First-principles data

With RPA@r2SCAN, we obtain for CoNi3B4 in Cm, monoclinic a NiB–CoB mixing energy (Cmcm endmembers as reference) of -3.323 meV atom⁻¹.